* Rb2SrCd2O4 (rubidium strontium cadmium oxide) in C2/m, no. 12: MACE-MPA-0+D3(BJ) (machine-learned potential) (remark: without LO-TO splitting) highest phonon wavenumber at q = 0 (without LO–TO splitting) 449 1/cm
* GeSe in Cmcm, no. 63: r2SCAN+SOC density of states within about 0.2 eV of the Fermi energy 0.076 states/eV per atom
* SrPb2Bi in P4/mmm, +0.8% biaxial strain in the (110) plane: PET-OMat-S (machine-learned potential) (remark: without LO-TO splitting) highest phonon wavenumber at q = 0 (without LO–TO splitting) 113 1/cm
* SnGeSi4 in Imm2: DFT (PBEsol) lowest Γ-point phonon frequency excluding acoustic modes (imaginary reported as negative) 72.17 1/cm, lattice thermal conductivity (κ_xx + κ_yy + κ_zz)/3 at 300 K 43.15 W m⁻¹ K⁻¹, orientation-averaged phonon thermal conductivity at 300 K for isotopically pure material 48.34 W m⁻¹ K⁻¹
* Hf2S4Se4TaV in C2/m, no. 12: vdW-DF net magnetic moment μ 0.16 μB per atom
* MgZrTiO5 (magnesium zirconium titanium oxide) in Cmc2_1, no. 36: DFT-LDA V/N 12.0 Å³ per atom
* Ga4N2PSb in P-4m2, no. 115: MACE-MPA-0 (machine-learned potential) formation enthalpy -0.13 eV atom⁻¹
* VNi2Si3 in P-4m2: SevenNet-l3i5 (machine-learned potential) V/N 13.3 Å³ per atom
* VGaF6 (vanadium gallium fluoride) in R-3, no. 148: DFT-LDA (remark: doubtful: it relaxed to a cell whose proportions differ from the given one's by over 8%) V/N 10.7 Å³ per atom
* intermetallic La2ZnCd3 in P-6m2, no. 187: HSE06 hybrid DFT density of states within about 0.4 eV of the Fermi energy 0.677 states/eV per atom, isotropic shear modulus μ (Hill approximation) 24.35 GPa, VRH-averaged elastic modulus E 62.16 GPa, maximum phonon frequency at Γ (simulation cell) 144.3 1/cm, ΔE_mix vs. P6/mmm LaCd2 and P6/mmm LaZn2 15.42 meV/atom, Poisson's ratio from the Hill-averaged bulk and shear moduli 0.276
* Al3GaP2Sb2 in Pm, no. 6: PET-MAD-S 1.6 (machine-learned potential) polycrystalline P-wave velocity 5.417 km s⁻¹, transverse wave speed c_T in a polycrystalline solid 3.075 km s⁻¹, Debye temperature from elastic wave velocities 350.1 K
* zinc-blende BeS in F-43m, no. 216, under uniaxial strain of -1% in the [110] direction: PET-OMat-S+D3(BJ) (machine-learned potential) lattice thermal conductivity (κ_xx + κ_yy + κ_zz)/3 at 300 K 226.2 W m⁻¹ K⁻¹, orientation-averaged phonon thermal conductivity at 300 K for isotopically pure material 252.3 W m⁻¹ K⁻¹
* intermetallic SrLaPt2Ga2 in P-3m1, no. 164: DFT (PBEsol) V/N 22.8 Å³ per atom
* MoHf2C3 (molybdenum hafnium carbide) in P3m1, no. 156: r2SCAN meta-GGA ρ 9.203 g cm⁻³, mean nearest-neighbor separation 2.061 angstrom, lattice parameter along the a axis 3.458 angstrom, unit cell dimension c 8.522 angstrom, average distance from the Hf site to its 4 nearest neighbors 2.166 angstrom
* NaScBi2O6 in R3, -3% biaxial strain in the (0001) plane: MACE-MPA-0 (machine-learned potential) strain energy per atom 17.01 meV/atom, average in-plane normal stress (+ tensile, − compressive) -6.354 GPa
* intermetallic TaNb3V4Al4 in Pmm2, no. 25, +0.5% (001) biaxial strain: PET-MAD-S 1.6 (machine-learned potential) lowest Γ-point phonon frequency excluding acoustic modes (imaginary reported as negative) 78.12 1/cm